Computed values

[HSE06 hybrid DFT] Au3AsTe4 in I-42m, +2.25% biaxial strain in the (001) plane: density of states within about 0.2 eV of the Fermi level = 0.231 states/eV per atom, energy relative to the unstrained cell = 4.095 meV/atom, mean in-plane stress, positive in tension = 0.962 GPa
[HSE06+D3(BJ)] Ta2Se in P4/nmm, no. 129: density of states within about 0.2 eV of the Fermi level = 0.401 states/eV per atom
[DFT-LDA] Ta2NbGe2 in P4/mbm: density of states within about 0.2 eV of the Fermi level = 0.562 states/eV per atom
[TM] FeAu2Cu in P4/mmm, no. 123: density of states within about 0.2 eV of the Fermi level = 0.611 states/eV per atom, mean Fermi velocity = 5.129 10⁵ m/s, spin polarisation near the Fermi level = -51.63 %, largest spin moment on one atom = 2.935 μB
[r²SCAN+rVV10] Ra2YMoO6 in Fm-3m, no. 225: density of states within about 0.2 eV of the Fermi level = 0.382 states/eV per atom
[rev-vdW-DF2] SrCu2GeSi in I4mm, no. 107: density of states within about 0.2 eV of the Fermi level = 0.320 states/eV per atom
[AM05] HfAl2Mn3 in P4/mmm, no. 123: density of states within about 0.2 eV of the Fermi level = 1.053 states/eV per atom, spin polarisation near the Fermi level = -37.41 %, largest spin moment on one atom = 2.786 μB
[DFT (PBEsol)] ZrPdAuZn in F-43m, no. 216: density of states within about 0.2 eV of the Fermi level = 0.611 states/eV per atom, mean Fermi velocity = 5.049 10⁵ m/s, shear modulus (Hill average) = 13.75 GPa, Young's modulus (Hill average) = 40.06 GPa, Drude plasma energy (mean over directions) = 5.165 eV, resistivity times mean free path, ρλ (mean over directions) = 10.31 10⁻¹⁶ Ω m²
[DFT (PBEsol)] Mg3Ga in Pm-3m: density of states within about 0.2 eV of the Fermi level = 0.388 states/eV per atom, mean Fermi velocity = 10.33 10⁵ m/s, shear modulus (Hill average) = 23.50 GPa, Young's modulus (Hill average) = 60.02 GPa, elastic constant C11 = 70.83 GPa, elastic constant C12 = 31.93 GPa
[r2SCAN meta-GGA] CaCd3Al in I4mm, no. 107, at a pressure of 2 GPa: density of states within about 0.2 eV of the Fermi level = 0.439 states/eV per atom
[DFT-LDA] LaIrAsO in P4/nmm: density of states within about 0.2 eV of the Fermi level = 0.309 states/eV per atom
[mBEEF] CoNi2 in I4/mmm, -0.5% biaxial strain in the (001) plane: density of states within about 0.2 eV of the Fermi level = 0.740 states/eV per atom, mean Fermi velocity = 4.078 10⁵ m/s, spin polarisation near the Fermi level = -60.70 %, largest spin moment on one atom = 1.916 μB, energy relative to the unstrained cell = 0.431 meV/atom, mean in-plane stress, positive in tension = -1.602 GPa